| Formula | Case | Theory | Remark | Result |
|---|---|---|---|---|
| cluster of 5 Ag atoms on adsorbate-free Si(100) in the p(2×2) buckled-dimer reconstruction | most stable configuration found, no reaction with the surface | GGA-PBEsol | the same calculation in r2SCAN+rVV10 missed its lab check; may include a change of the surface itself | binding energy per atom against isolated adatoms (positive if bound) 0.29 eV; energy to detach one atom as an isolated adatom 0.39 eV |
| amorphous SiO2 with 2.1 OSiMe3 and 2.1 OH per nm² | etch step (*O)3Si(OH) + HF(g) → (*O)2SiF(OH) + *OH (HF breaking the Si-O back bond), at the Si that starts bonded to O at 1.60, O at 1.61, O at 1.62 and O at 1.65 Å, whose 1.60 Å bond breaks, 1.45 nm² cell | r²SCAN+rVV10 | one patch of a glass that a learned potential made; one site of one small amorphous model | Si-F distance at the transition state (a bond that the reaction forms) 1.88 Å; O-H distance at the transition state (a bond that the reaction forms) 1.11 Å; F-H distance at the transition state (a bond that the reaction breaks) 1.29 Å; Si-O distance at the transition state (a bond that the reaction breaks) 1.77 Å; lower bound on the transition state's imaginary frequency 554 cm-1 |
| gas-phase reaction BH2OCH(CH2N(CH3)2)(CH3) → CH3CHCHN(CH3)CH3 + BH2OH | - | ωB97M(2)//PBE0-D3(BJ) | not checked against measurements | reaction enthalpy at 298 K 92.7 kJ/mol |
| (CH3)3CN_ads on molybdenum (321) | - | r²SCAN+rVV10//rev-vdW-DF2 | the same calculation in rev-vdW-DF2 missed its lab check | formation energy (against CH4(g), NH3(g) and H2(g)) 1.00 eV |
| adsorbate-free m-HfO2(-111) | reaction Hf* + 4 CH3SH(g) → Hf vacancy holding 4 H + Hf(SCH3)4(g) at a top Hf atom (originally bonded to 6 O), A = 1.31 nm² per surface cell | RPBE//r²SCAN+rVV10 | r2SCAN+rVV10 missed its lab check on which materials etch; the last uptake includes an O atom's return to its site | overall reaction energy per atom removed 1.24 eV |
| a-InGaZnO4 (cooling rate 3 K/ps) | O atom (bonded to 1 In, 1 Ga and 1 Zn; to 2 In, 1 Ga and 1 Zn without the defect; 3.58 Å from the defect) at interstitial H (charge -1; as a hydroxyl; nearest metals Ga at 2.4 Å, In at 2.6 Å, Ga at 2.7 Å, Ga at 2.9 Å and Zn at 3.1 Å) | r²SCAN | not checked against measurements; a learned potential made the glass; metals trap two of the electrons, and in HSE06 such forms are almost never as stable as charge +1; without the cell's charged background, about 0.2 eV higher per unit of positive charge; with the core hole its sign may differ | initial-state O 1s binding-energy shift (relative to its element's mean in the defect-free film) -0.48 eV; initial-state O 1s binding-energy shift (relative to the same atom without the defect) -0.86 eV |
| gaseous BCl(NMe2)2 | name: chlorobis(dimethylamino)borane | ωB97M-V without VV10//ωB97X-D3(BJ) | - | dipole moment 2.48 D |
| interstitial H near the interface of monoclinic HfO2(001) on amorphous SiO2 | 0.5 Å into the amorphous SiO2 from interface 1, bonded to 1 O at charge +1, bonded to 2 Hf at charge -1 | TASK | one site in one model; the H stays a proton, with its electrons on the stack's own atoms; its depth differs with its charge; the same calculation in HSE06 missed its lab check | effective correlation energy U (charge 0) -2.68 eV |
| an O vacancy with added 2 H near the interface of orthorhombic Hf0.5Zr0.5O2(100) on amorphous SiO2 | 0.7 Å into the orthorhombic Hf0.5Zr0.5O2 from interface 1 | r²SCAN | one site in one model; the same calculation in HSE06 missed its lab check | transition level above valence band of orthorhombic Hf0.5Zr0.5O2 (+2/0) 3.48 eV |
| splitting of chemisorbed CH3C(CH2)CH3 into adsorbed CH3C(CH)CH3 and a hydrogen adatom on Si-terminated TaSi2(10-12) | - | RPBE//rev-vdW-DF2 | - | energy of the transition state relative to the gas-phase reactant 0.90 eV |
| tetragonal (P42/nmc) Hf0.5Zr0.5O2 co-doped with Gd on 12.5% and Ge on 6.25% of the cation sites, with compensating vacancies on 3.12% of the O sites | zero external stress, random alloy modelled by one Hf13Zr13Gd4Ge2O62 SQS | GGA-PBEsol | the same calculation in r2SCAN+rVV10 missed its lab check | mean static permittivity (at fixed strain) 37.5; lowest principal static permittivity (at fixed strain) 33.0; middle principal static permittivity (at fixed strain) 37.6; highest principal static permittivity (at fixed strain) 41.8 |
| fluorine outdiffusion at the silicon-terminated (111) surface of C54 TiSi2 | axes a < b < c, the most weakly bound atom of an adsorbed layer of 10.3 F atoms/nm² (7 per cell), with the others left on the surface, from its most stable site up to 2.15 Å deep to that on the surface | RPBE + harmonic transition-state theory on rescaled rev-vdW-DF2 geometries and vibrations | not checked against measurements; the clean surface is partly reconstructed; the layer reconstructs the surface, and other reconstructions may be lower; a whole plane shifted sideways, so it may depend on the slab's size; the saddle leads to a state with a displaced host atom | log10 of the rate constant in s⁻¹ (200 °C) 11.1; log10 of the rate constant in s⁻¹ (300 °C) 11.4; log10 of the rate constant in s⁻¹ (400 °C) 11.7 |